compound	space group	system	theory	computed bandgap energy [eV]
Ga1 Ni1 Ta1 (101̄0)	P6̄2m, no. 189	16.3 Å thin film	HISS	0.00